GaZnAg6 [P4/mmm], (112) surface by r2SCAN meta-GGA -> adsorption energy of whole O2 in r2SCAN -0.96 eV